First-principles data

* the reaction H2* → 2 H* on Ru(0001) precovered with 3.1 Me-amd per nm², 1.59 nm² cell, Me-amd: N,N'-dimethylacetamidinate: rev-vdW-DF2 (remark: this method missed its lab check on clean surfaces' barriers; no saddle was found on the path; the clean surface's cell may differ in width) shift in the gas-referenced energy maximum of the proposed path relative to the clean surface 0.19 eV
* reaction Pt(CH3)2(CO)2* → Pt(CH3)2(CO)* + CO* on Si-terminated PtSi(011) (axes b < a < c) precovered with 5.7 I per nm², 1.58 nm² surface supercell: rev-vdW-DF2 (remark: this method missed its lab check on clean surfaces' barriers; the barrier may be too high, as the path starts above the reactants' lowest state; no saddle was found on the path; it binds differently on the clean surface) shift in the gas-referenced energy maximum of the proposed path relative to the clean surface 1.33 eV